Computed values

We ran LAK on r²SCAN geometries on an In atom (bonded to 6 O at 2.12 to 2.26 Å) in a-InGaZnO₄ cooled at a rate of 3 × 10¹² K/s (defect-free, quenched sample 1) (remark: such values missed their lab check, which had only other elements; a learned potential made the glass) and found that its quadrupole coupling C_Q of ¹¹⁵In is -141 MHz.